Calculated properties

At the LAK on r2SCAN geometries level, an O atom (bonded to 2 Ga and 1 Zn; 3.46 Å from the defect) at interstitial H (charge -1; as a hydroxyl; nearest metals Zn at 2.5 Å, Ga at 2.5 Å, Zn at 2.6 Å, Ga at 2.7 Å and Zn at 2.8 Å) in non-crystalline Ga-Zn oxide of metal composition Ga:Zn = 1:2 (remark: such values missed their lab check; a learned potential made the glass; it may ionize in a larger cell; metals trap two of the electrons, and in HSE06 such forms are almost never as stable as charge +1) shows a ¹⁷O NMR quadrupolar coupling parameter C_Q of 5.36 MHz. At the DLPNO-CCSD(T)/CBS//B3LYP-D4 plus ωB97M-V/SMD solvation level, silicon cluster Si(SiH3)F2-H: Si-H cleavage by aqueous HF with H3O⁺ (1 M pre-complexed etchant, +3 explicit H2O, associative route) (remark: this method missed its lab check) shows a Gibbs free energy of the reactant complex relative to the separated reactants at 25 °C of 34.5 kJ mol⁻¹, a free energy of the adduct intermediate relative to the isolated reactants at 25 °C of 44.1 kJ mol⁻¹, a Gibbs energy change from the separated reactants to transition state 2 (Si–H bond scission accompanied by hydrogen transfer) at 25 °C of 73.6 kJ mol⁻¹ and a product-complex free energy at 25 °C, referenced to the free reactants of -85.2 kJ mol⁻¹.